## elementary step cyclo[C(CHCH₂)CHCHCHCH]* → cyclo[C(CHCH)CHCHCHCH]* + H* on the Ir(211) surface
r2SCAN+rVV10//rev-vdW-DF2 results
remark: the same calculation in rev-vdW-DF2 missed its lab check
reaction barrier measured from the adsorbed reactant: 0.65 eV

## gas-phase DEA reaction MnBr₃ + e⁻ → MnBr₂⁻ + Br
r2SCAN-D4//ωB97X-D3(BJ) results
remark: not checked against measurements
thermodynamic threshold energy at 0 K: 0.33 eV

## α-cristobalite SiO₂ cut along the (101) plane and hydroxylated to 4.9 Q³ Si–OH groups per nm², etch step (*O)SiF3 + HCl(g) → *OH + SiClF3(g) (HCl breaking the last Si-O back bond), lateral cell size: 1.63 nm²
transition-state theory on HSE06-D3(BJ)//r2SCAN+rVV10 results
remark: r2SCAN+rVV10 missed its lab check on barriers
log10 of the elementary-step rate per free surface site in s⁻¹ from the gas at p = 1 Torr and T = 25 °C: -13.0
log10 of the elementary-step rate per free surface site in s⁻¹ from the gas at p = 1 Torr and T = 250 °C: -6.6
log10 of the elementary-step rate per free surface site in s⁻¹ from the gas at p = 1 Torr and T = 600 °C: -3.1
common logarithm of the rate coefficient in s⁻¹ for crossing the barrier from the adsorbed state at 25 °C: -9.5
common logarithm of the rate coefficient in s⁻¹ for crossing the barrier from the adsorbed state at 250 °C: -0.4
common logarithm of the rate coefficient in s⁻¹ for crossing the barrier from the adsorbed state at 600 °C: 4.4

## bare monoclinic HfO2(-111), band of the antisymmetric C-H stretch of CH3 bonded to N (the lower in wavenumber of 2 such; one mode per cell) at the reacting site after the step SiMe3(NMe2) → SiMe3* + NMe2*, 1.3 nm² cell
rev-vdW-DF2 results
remark: such values missed their lab check in r2SCAN+rVV10; the product may have lower forms
harmonic normal-mode frequency: 2918 cm-1